DFT results

compound, symmetry, case, functional, remark, substitution energy [eV]
ordered Ga0.5Al0.5N, P3m1, "Se_N center (site 3 of 6), 1 in every 24 substituted", DFT-LDA, doubtful: it includes the strain energy of another functional's geometry, 5.43
Bi3Sb3Se4Te5, P1, "As_Se center (next to 3 Bi), 1 in every 8 substituted", PBE+D3(BJ), -, 1.00
ZrTiN2, R-3m, "W substituting for Ti, 1 in 7", PET-MAD-S 1.6 (machine-learned potential), -, 4.04
CdZn2O3, P3m1, "In_Cd center, 1 in every 4 substituted", PBE+D3(BJ), doubtful: it includes the strain energy of another functional's geometry, -0.92
Ge2As2Te5, P-3m1, "Br_Te center (next to 6 Ge), 1 in every 20 substituted", MACE-MPA-0 (machine-learned potential), doubtful: it includes the strain energy of another functional's geometry, -0.44
GeSb2SeTe3, -, "Pb_Sb center (site 2 of 2) in a sheet, +1% in-plane biaxial strain, 1 in 8 substituted", MACE-MPA-0 (machine-learned potential), -, -0.39
ordered SnS1.25Se0.75, R3m, "Al_Sn center (next to 3 S and 3 Se), 1 in every 8 substituted", BLYP, doubtful: it includes the strain energy of another functional's geometry, -1.27
Ni2AuSn, P4/mmm, "In substituting for Sn, 1 in 8", r2SCAN meta-GGA, doubtful: it includes the strain energy of another functional's geometry, -0.31
ordered In0.75Ga0.25S, P3m1, "Pb_In center (site 3 of 3), 1 in every 12 substituted", PBE+D3(BJ), -, 1.49
ZrPtS2Se2, P3m1, "Br_S center (next to 3 Zr), 1 in every 8 substituted", rev-vdW-DF2, -, 0.16
Cu2ZnSnS4, I-4, "In substituting for Zn, 1 in 4", DFT-LDA, doubtful: it includes the strain energy of another functional's geometry, 0.90
scheelite-type CaSeO4, -, "F_O center, 1 in every 16 substituted", r2SCAN+D3(BJ), doubtful: it includes the strain energy of another functional's geometry, -0.60
Ag3Zn3Sn2, Pmm2, "Bi_Sn center (site 2 of 2), 1 in every 8 substituted", r2SCAN meta-GGA, -, 0.13
Ga3AsSb2, P3m1, "Sn substituting for Sb (site 1 of 2), under +3% of biaxial strain in the (0001) plane ({111} on the underlying cubic axes), 1 in 8", PET-OMAD-S (machine-learned potential), -, 0.70
TiPtSe2Te2, P-3m1, "Rh_Pt center, 1 in every 4 substituted", r2SCAN+D3(BJ), -, -0.13
ZnSe, I-4m2, "I_Se center, (001)-oriented, in-plane biaxial strain of -1%, 1 of 16 sites doped", PET-MAD-S 1.6+D3(BJ) (machine-learned potential), -, 0.78
Al2AsPO8, I-4, "Cd substituting for Al, 1 in 4", DFT (PBEsol), -, 7.46
Sc2VN3, P-3m1, "Ti_V center, 1 in every 4 substituted", PET-OMat-S (machine-learned potential), -, -1.58
ordered Ta0.5Nb0.5P, Imm2, "Si_P center (next to 4 Nb and 2 Ta), 1 in every 18 substituted", r2SCAN+D3(BJ), -, 1.70
perovskite CsCdF3, -, "Hg_Cd center, 1 in every 8 substituted", DFT (PBE), doubtful, 2.16
In2AlPAs2, P3m1, "Pb_In center (next to 1 As and 3 P), 1 in every 8 substituted", PET-OMat-S (machine-learned potential), -, 1.17
rutile-type MnF2, -, "Fe_Mn center, 1 in every 8 substituted", r2SCAN+rVV10, doubtful: it includes the strain energy of another functional's geometry, 1.66
MgHg2STe2, P3m1, "vanadium substituting for Mg, 1 in every 4 substituted", MACE-MPA-0 (machine-learned potential), -, 1.83
Mg2SnGeO6, R3, "Bi_Ge center, 1 in every 4 substituted", DFT (PBEsol), -, 3.52
HfTaNbC3, P-3m1, "Zr substituting for Hf, 1 in 6", DFT (PBE), -, 0.23
γ-Si3N4, Fd-3m, "Al_Si center (4-fold site), 1 in every 12 substituted", DFT (PBE), -, 1.34
Pt6TiSi2, P3, "Sb_Si center (site 1 of 2), 1 in every 6 substituted", DFT (PBEsol), -, 1.31
Cd3Se2Te, P-3m1, "Br substituting for Te, 1 in 4", r2SCAN meta-GGA, -, -1.46
SiC, Cmc2_1, "N_C center (site 1 of 2), (11-20)-oriented, in-plane biaxial strain of +2%, 1 of 16 sites doped", PBEsol+D3, doubtful: it includes the strain energy of another functional's geometry, -0.59
ordered HgS0.5Te0.5, P-4m2, "As_S center, (001)-oriented, in-plane biaxial strain of -0.5%, 1 of 8 sites doped", DFT (PBEsol), doubtful: it includes the strain energy of another functional's geometry, 0.83
InAlPAs, R3m, "Se_As center, 1 in every 7 substituted", DFT (PBE), doubtful: it includes the strain energy of another functional's geometry, 0.41
Y2CH2, P-3m1, "B_C center, 1 in every 6 substituted", r2SCAN meta-GGA, -, 1.93